Calculated properties

monoclinic ordered Ga0.375Al0.625P0.125As0.875 (Pm) (ε_[001] = +1.6%, uniaxial) was studied in r²SCAN (remark: doubtful), where its electron effective mass m* equals 0.16 m0. tetragonal VZrCN (P4mm) (keeping the TiZrCN lattice) was studied in GGA-PBEsol, where its density of electronic states g(E) within roughly 0.2 eV on either side of the Fermi level equals 0.542 states/eV per atom. tetragonal Ba4CuAuBi2 (P4/mmm) was studied in HSE06, where its electron effective mass m* equals 0.15 m0. Within PET-OMat-S (machine-learned potential), orthorhombic LiGaS2 (Amm2) is found to have a modulus of rigidity (Hill average) of 18.64 GPa, a Hill Young's modulus EH of 48.15 GPa, a maximum zone-centre vibrational frequency of the computational cell of 534.0 cm-1, an energy per atom referenced to the I-42d atomic arrangement of 126.9 meV atom⁻¹, a Poisson's ratio from the Hill-averaged bulk and shear moduli of 0.292 and a speed of sound (longitudinal, polycrystalline) of 4.718 km s⁻¹. Within PET-OMat-S (machine-learned potential), Hf2MnRh (P4/mmm) (remark: without LO-TO splitting) is found to have a highest phonon wavenumber at q = 0 (without LO–TO splitting) of 233 cm-1. Within HSE06+BSE, thortveitite-type Sc2Ge2O7 is found to have a median photon energy of the optical transitions of 8.166 eV. hexagonal GaB5N4P2 (P-6m2) was studied in evGW0@r²SCAN, where its calculated Eg^dir equals 1.784 eV. Within SOGGA, tetragonal AgCuAl2S4 (I-42m) (under 5 GPa) is found to have a mean atomic volume of 18.1 Å^3/atom. Within r²SCAN, orthorhombic HfO2 (Pmn2_1) ([100]–[010] shear strain: +1.12%) (remark: doubtful) is found to have an electron effective mass m* of 1.11 m0. Ba2ScBiTi2O9 (Cmmm) was studied in r²SCAN (remark: doubtful), where its directional harmonic mean hole mass ⟨1/mh*⟩⁻¹ equals 1.357 m0. Within r²SCAN, orthorhombic La3FeAl2O9 (Cmmm) (ε_[010] = +1.6%, uniaxial) is found to have a mean atomic volume of 11.3 Å^3/atom. Within GGA-PBEsol, monoclinic Mn3Pd4 (C2/m) (remark: not the ground state) is found to have a speed of sound (longitudinal, polycrystalline) of 4.767 km s⁻¹, a speed of sound (shear waves, polycrystal) of 2.357 km s⁻¹ and a ΘD (elastic) of 323.1 K. LiBa4Bi3O12 (Im-3m) was studied in AM05, where its calculated bandgap equals 0.64 eV. Within HSE06+D3(BJ), SnV2S2Se4 (C2/m) is found to have a density of electronic states g(E) within roughly 0.2 eV on either side of the Fermi level of 0.240 states/eV per atom. hexagonal Nb4Zn3 (P6/mmm) (keeping the Nb4Al3 lattice) was studied in PET-OMAD-S (machine-learned potential), where its c44 equals 77.99 GPa, its Poisson's ratio from the Hill-averaged bulk and shear moduli equals 0.261, its speed of sound (longitudinal, polycrystalline) equals 5.283 km s⁻¹, its speed of sound (shear waves, polycrystal) equals 3.006 km s⁻¹ and its ΘD (elastic) equals 391.1 K. Within GGA-PBEsol, MgAs2O6 (P-31m) (remark: without LO-TO splitting) is found to have a highest phonon wavenumber at q = 0 (without LO–TO splitting) of 726 cm-1.